{"compound": "tetragonal Sc2MgRh2", "space_group": "P4/mbm", "method": "r²SCAN", "computed energy gap [eV]": 0.0}